Simulation summary

| Crystal | Case | Method | Remark | Lower principal strain of the electrode to fit the film (positive if tensile) [%] | Higher principal strain of the electrode to fit the film (positive if tensile) [%] |
|---|---|---|---|---|---|
| HfO2 (tetragonal, P42/nmc, (100) orientation) between the Ta-terminated (111) faces of two TaN electrodes shorted together | 8 cation planes thick, clamped to the polar phase's lattice, pseudocubic indices, fourfold axis in the plane along the polar phase's long axis, rock-salt TaN strained to fit the film, abrupt single-domain model | r2SCAN+rVV10 | not checked against measurements | -3.1 | -2.8 |
| thin-film GaN(0001) capacitor (wurtzite phase, RuO2-terminated SrRuO3(001) electrodes, short-circuited) | 8 cation planes thick, cubic perovskite SrRuO3 strained to fit the film, single domain | r2SCAN+rVV10 | not checked against measurements | -0.6 | 3.3 |